DFT results

1. KSbO2 (C2/c), (001) surface, 9.2 Å film: HSE06 calculated bandgap 2.98 eV
2. Rb2SnF6 (P-3m1), (10-10) surface, 5.4 Å film: PBE calculated bandgap 5.20 eV